Simulation summary

BaLa3As3S [P4/mmm] was studied in DFT-r2SCAN, where its enthalpy of formation equals -1.87 eV atom⁻¹.
Within r²SCAN+rVV10, SrMn2P2 [Pnma] is found to have an enthalpy of formation of -0.95 eV atom⁻¹.
Within r²SCAN+U, Cu2FeF6 [P-1] is found to have a magnetic moment of 0.11 μB/atom.
Within r²SCAN+U, CaTi2O4 [Cmcm] is found to have a magnetic moment of 0.00 μB/atom.
Within DFT-r2SCAN, Mg3TaO5 [Pmma] is found to have an enthalpy of formation of -2.88 eV atom⁻¹.
Within DFT-HSE06, La2HfO5 [P21/c] is found to have a theoretical energy gap of 5.65 eV.
BiAlO3 [P212121] was studied in DFT-r2SCAN, where its enthalpy of formation equals -2.27 eV atom⁻¹.
Within r²SCAN+rVV10, MoTcBr7 [C2/m] is found to have a crystal density of 5.08 g/cm3 and a cohesive energy of the solid of 3.19 eV atom⁻¹.
lanthanum yttrium oxide (LaYO3) [Ibca] was studied in DFT-HSE06, where its theoretical energy gap equals 4.82 eV.
Within DFT-r2SCAN, Mn5Co2Al [P4/mmm] is found to have a maximum local magnetic moment of 3.59 Bohr magnetons, a net magnetization of 1.51 T, a magnitude of the spin polarisation of the Fermi-level density of states of 24 % and an energy by which FM order is favored over the best competing order of -124 meV per magnetic atom.
Within DFT-r2SCAN, ScGa3N4 [Pmn21] is found to have a theoretical energy gap of 0.56 eV.
Within DFT-r2SCAN, Cu2Au5Al [Pbam] is found to have a magnetic moment of 0.00 μB/atom.
Within diffusion Monte Carlo on cohesion (with LDA's fixed nodes, against r²SCAN), Be15SiB2C6 [Imm2] is found to have a DMC correction to the cohesive energy of -0.32 eV atom⁻¹.
Zn6TcO8 [Fm-3m] was studied in DFT-r2SCAN, where its modulus of rigidity equals 62 GPa and its elastic modulus equals 164 GPa.
a β-lithium orthovanadate(230) slab was studied in DFT-r2SCAN, where its surface energy per unit area equals 0.56 J/m2.
Within DFT-r2SCAN, CaMgFeTe3 [P21/m] is found to have a crystal density of 4.85 g/cm3, a decomposition energy ΔEd (compound minus competing phases) of 73 meV/atom and a cohesive energy of the solid of 3.51 eV atom⁻¹.